Simulation summary

crystal, symmetry, method, result
Ca4P2Te, I-42d, r2SCAN+rVV10, calculated least direct gap 2.01 eV; calculated band gap with spin-orbit coupling 1.92 eV
MnGa4O8, C2/m, r2SCAN+U, calculated least direct gap 2.20 eV
Na2HPO4·H2O, P-1, r²SCAN, calculated least direct gap 5.70 eV
Sc2GeTe4, C2/m, r2SCAN+rVV10, calculated least direct gap 0.87 eV; calculated band gap with spin-orbit coupling 0.34 eV